Simulation summary

orthorhombic Ta₃TiRu₂Rh₂Co₄Al₄ (space group Fmm2) was studied in DFT (r2SCAN), where its net magnetic moment μ equals 0.31 μB per atom.
A (001) film of BaRhIn2 (about 8 Å thick) was studied in DFT (LDA), where its N(E) within ~0.2 eV of EF equals 0.535 states/eV per atom.
Within r2SCAN+D3(BJ), Mo-site Bi in majindeite (Mg₂Mo₃O₈) (1 in 6) (remark: doubtful: it includes the strain energy of another functional's geometry) is found to have a substitution energy of 5.31 eV.
tetragonal CdZn₂O₃ (space group I4̄m2) was studied in DFT (r2SCAN), where its computed band gap Eg equals 0.56 eV.
Within DFT-PBEsol, rhombohedral La₄InGa₃ (space group R3̄m) is found to have a formation energy per atom of -0.55 eV/atom.
Within SevenNet-l3i5 (machine-learned potential), monoclinic CdZn₄S₄Te (space group C2) is found to have an atomic volume of 23.0 Å³/atom.
Within DFT (r2SCAN), neutral Sb on the Co site (7-fold site) in tetragonal Nb₄Co₅Sb₅ (space group I4̄) (28-atom cell) is found to have an average outward displacement of the defect's nearest neighbors of -0.041 Å and a maximum host-atom displacement Δr_max of 0.262 Å.
The (110) surface of AgAuSn (space group F-43m) (6.8 Å film) was studied in mBEEF, where its N(E) within ~0.2 eV of EF equals 0.447 states/eV per atom.
A neutral Hf vacancy (next to 5 Hf, 5 Pd and 5 Si) in monoclinic HfPdSi (space group P2₁/m) (36-atom cell) was studied in DFT-PBEsol, where its N(E) within ~0.4 eV of EF equals 0.339 states/eV per atom.
Within DFT (r2SCAN), the (112̄0) surface of rhombohedral Ba₂PtPdGa₆ (space group R3̄m) (6.5 Å film) is found to have a ⟨dNN⟩ of 2.656 Å, a z_max − z_min of the slab's atomic positions of 5.432 Å and a minimum interatomic distance of 2.426 Å.
The (100) surface of tetragonal ZrTaRu (space group I4mm) (11.1 Å film) was studied in MACE-MPA-0 (machine-learned potential), where its surface energy γ equals 2.34 J m-2.
Within DFT (r2SCAN), P-site S (site 1 of 4) in triclinic CrSi₄P₄ (space group P1) (1 in 16) is found to have a N(E) within ~0.4 eV of EF of 0.198 states/eV per atom, a net magnetic moment of the simulation cell (spin only) of 7 Bohr magnetons and a maximum spin magnetic moment on a single atom of 2.341 Bohr magnetons.